Simulation summary

r2SCAN gives a substitutional cadmium impurity at the tin site in SnSb2Te4 (R-3m, No. 166) (1 out of 4) a computed widest band gap in the vicinity of the Fermi level of 0.416 eV and a computed energy separation between the highest filled and lowest empty states of 0.416 eV.
HISS predicts that a substitutional silver impurity at the magnesium site in magnesium metasilicate post-perovskite (Cmcm, No. 63) (1 out of 12) has a computed widest band gap in the vicinity of the Fermi level of 4.782 eV, a computed energy separation between the highest filled and lowest empty states of 2.925 eV, a net μ_spin per cell of 1 Bohr magnetons and a highest spin magnetic moment among all atomic sites of 0.574 Bohr magnetons. In the lab, undoped MgSiO3 (enstatite, Pbca) shows a band gap of 8.8 eV (300 K, normal-incidence specular reflectance).